Computed values

At the GGA-PBEsol level, Rh substituting for Mo (site 2 of 2) in β′-MoO3 (space group P21/c) (1 in 8) shows an a-axis lattice constant of 7.311 Å, a lattice constant b of 7.463 Å, a unit-cell edge length c of 10.53 Å, a ⟨d⟩ from the doped site to its 6 NNs of 1.921 Å and a ΔV<sub>atom</sub>/V<sub>atom</sub> of -3.702 %.
According to r²SCAN, MgPb3Se2Te2 (space group R3m) has an a-axis lattice constant of 4.370 Å and a unit-cell edge length c of 43.44 Å.
At the HSE06+D3 level, SnSSe (space group P2/m) shows an a-axis lattice constant of 6.283 Å, a lattice constant b of 3.733 Å, a unit-cell edge length c of 12.91 Å, a volumetric mass density of 5.038 g cm⁻³, a mean nearest-neighbour distance of 2.606 Å and a ∠(a, c) of the conventional cell of 90.61 deg.
At the r²SCAN level, substitutional Bi on the Pd site (Bi<sub>Pd</sub>) (site 1 of 2) in Pd<sub>3</sub>NiSe<sub>4</sub> (space group P4<sub>2</sub>/m, tetragonal) (1 in 12) shows an a-axis lattice constant of 6.872 Å, a unit-cell edge length c of 6.815 Å, a ⟨d⟩ from the doped site to its 4 NNs of 2.840 Å and a ΔV<sub>atom</sub>/V<sub>atom</sub> of 3.714 %.